Calculated properties

At the r2SCAN meta-GGA level, Cd on Hf's site in monoclinic HfO2 (P21/c) (net spin 1 μB at charge -1 and 0 μB at charge -2) (remark: one charge is never the lowest (negative U); from an extrapolated curve; such values missed their lab check) shows an energy released on relaxing charge state -1 from the equilibrium geometry of charge state -2 to its own of 0.63 eV and a S (q = -1, from the q = -2 geometry) of 19.
At the r2SCAN meta-GGA level, Hf on Al's site in α-Al2O3 (R-3c) (net spin 0 μB at charge -1 and 1 μB at charge -2) (remark: one charge would lose its carrier to a band; from an extrapolated curve; such values missed their lab check) shows an energy released on relaxing charge state -2 from the equilibrium geometry of charge state -1 to its own of 1.17 eV and a S (q = -2, from the q = -1 geometry) of 25.
According to HISS, the N(O)-V(O) complex in monoclinic InGaZnO4 (IGZO) (#10) (ordered-cation model, O site with local environment Ga×2, Zn×2, mean 1.99 Å, and O site with local environment Ga×2, Zn×2, mean 2.03 Å, N↑ − N↓ equivalent to 1 μB at q = 0 and 0 μB at q = -1) (remark: one charge is never the lowest (negative U); such values missed their lab check) has an energy released on relaxing charge state 0 from the equilibrium geometry of charge state -1 to its own of 1.32 eV, a S (q = 0, from the q = -1 geometry) of 57, an effective phonon frequency ħΩ for charge state 0 in the 0/-1 configuration coordinate diagram of 20 meV, an energy released on relaxing charge state -1 from the equilibrium geometry of charge state 0 to its own of 1.10 eV, a S (q = -1, from the q = 0 geometry) of 43 and an effective phonon frequency ħΩ for charge state -1 in the 0/-1 configuration coordinate diagram of 21 meV.
According to DD-r2SCAN, the H(i)-O(i) complex in α-quartz silica (spin state with total moment 0 μB for defect charge +1 and 1 μB for defect charge 0, metastable form of the defect at charge 0) (remark: a lower electronic state was found; such values missed their lab check) has an energy released on relaxing charge state +1 from the equilibrium geometry of charge state 0 to its own of 3.99 eV and an energy released on relaxing charge state 0 from the equilibrium geometry of charge state +1 to its own of 5.87 eV.
According to HISS, the point defect C(i) in β-gallium oxide (#12) (spin-polarized, total moment 0 μB at charge state +2 and 1 μB at charge state +1) (remark: one charge is never the lowest (negative U); such values missed their lab check) has an energy released on relaxing charge state +2 from the equilibrium geometry of charge state +1 to its own of 1.57 eV, a S (q = +2, from the q = +1 geometry) of 33, an effective phonon frequency ħΩ for charge state +2 in the +2/+1 configuration coordinate diagram of 43 meV and an effective phonon frequency ħΩ for charge state +1 in the +2/+1 configuration coordinate diagram of 44 meV.
According to HISS, the point defect Mn(Si) in Si (silicon) (spin-polarized, total moment 3 μB at charge state 0 and 4 μB at charge state -1) (remark: may be a broken-symmetry spin state; such values missed their lab check) has an energy released on relaxing charge state 0 from the equilibrium geometry of charge state -1 to its own of 0.12 eV, a S (q = 0, from the q = -1 geometry) of 5.9, an effective phonon frequency ħΩ for charge state 0 in the 0/-1 configuration coordinate diagram of 20 meV, an energy released on relaxing charge state -1 from the equilibrium geometry of charge state 0 to its own of 0.12 eV, a S (q = -1, from the q = 0 geometry) of 5.9 and an effective phonon frequency ħΩ for charge state -1 in the 0/-1 configuration coordinate diagram of 20 meV.
At the DD-r2SCAN level, the point defect V(N) in β-silicon nitride (#176) (N site type: 3 × Si at mean 1.74 Å, spin polarization 1 μB at q = 0 and 0 μB at q = -1, metastable minimum used for q = 0) (remark: such values missed their lab check) shows an energy released on relaxing charge state 0 from the equilibrium geometry of charge state -1 to its own of 1.07 eV, a S (q = 0, from the q = -1 geometry) of 20, an effective phonon frequency ħΩ for charge state 0 in the 0/-1 configuration coordinate diagram of 48 meV, an energy released on relaxing charge state -1 from the equilibrium geometry of charge state 0 to its own of 1.09 eV, a S (q = -1, from the q = 0 geometry) of 18 and an effective phonon frequency ħΩ for charge state -1 in the 0/-1 configuration coordinate diagram of 54 meV.
At the HISS level, the point defect W(Ga) in GaN (gallium nitride) (spin-polarized, total moment 0 μB at charge state +3 and 1 μB at charge state +2) (remark: such values missed their lab check) shows an energy released on relaxing charge state +3 from the equilibrium geometry of charge state +2 to its own of 0.74 eV, a S (q = +3, from the q = +2 geometry) of 14, an effective phonon frequency ħΩ for charge state +3 in the +3/+2 configuration coordinate diagram of 49 meV, an energy released on relaxing charge state +2 from the equilibrium geometry of charge state +3 to its own of 0.72 eV, a S (q = +2, from the q = +3 geometry) of 14 and an effective phonon frequency ħΩ for charge state +2 in the +3/+2 configuration coordinate diagram of 48 meV.
At the HISS level, the point defect Ga(P) in InP (indium phosphide) (spin state with total moment 0 μB for defect charge +4 and 1 μB for defect charge +3, metastable form of the defect at charge +3) (remark: it has rearranged away from the named sites; one charge is never the lowest (negative U); such values missed their lab check) shows an energy released on relaxing charge state +4 from the equilibrium geometry of charge state +3 to its own of 0.41 eV, a S (q = +4, from the q = +3 geometry) of 34, an effective phonon frequency ħΩ for charge state +4 in the +4/+3 configuration coordinate diagram of 12 meV, an energy released on relaxing charge state +3 from the equilibrium geometry of charge state +4 to its own of 0.21 eV, a S (q = +3, from the q = +4 geometry) of 17 and an effective phonon frequency ħΩ for charge state +3 in the +4/+3 configuration coordinate diagram of 11 meV.
According to DD-RSH-CAM, the point defect Li(Ge) in tetragonal ordered Ge0.25Si0.75 (#115) (alloy with an ordered atomic arrangement) (remark: unreliable, as a larger cell changes the relaxation energy greatly; this method missed its lab check on levels) has a reorganisation energy λ for hole capture by a centre of charge -1 of 0.20 eV and an average phonon energy for hole capture in charge state -1 of 30 meV.
According to HSE06 hybrid DFT, the point defect Mg(Si) in 4H-silicon carbide (#186) (quasi-cubic Si site, spin moment 2 μB in charge state 0 and 1 μB in charge state -1) (remark: such values missed their lab check) has an energy released on relaxing charge state 0 from the equilibrium geometry of charge state -1 to its own of 0.29 eV, a S (q = 0, from the q = -1 geometry) of 4.2, an effective phonon frequency ħΩ for charge state 0 in the 0/-1 configuration coordinate diagram of 60 meV, an energy released on relaxing charge state -1 from the equilibrium geometry of charge state 0 to its own of 0.31 eV, a S (q = -1, from the q = 0 geometry) of 4.1 and an effective phonon frequency ħΩ for charge state -1 in the 0/-1 configuration coordinate diagram of 66 meV.
According to r2SCAN meta-GGA, O on Ge's site in diamond-cubic Ge (Fd-3m) (net spin 1 μB at charge -1 and 0 μB at charge -2) (remark: it has rearranged away from the named sites; such values missed their lab check) has an energy released on relaxing charge state -1 from the equilibrium geometry of charge state -2 to its own of 0.11 eV, a S (q = -1, from the q = -2 geometry) of 8.9, an effective phonon frequency ħΩ for charge state -1 in the -1/-2 configuration coordinate diagram of 12 meV, an energy released on relaxing charge state -2 from the equilibrium geometry of charge state -1 to its own of 0.10 eV, a S (q = -2, from the q = -1 geometry) of 9.3 and an effective phonon frequency ħΩ for charge state -2 in the -1/-2 configuration coordinate diagram of 11 meV.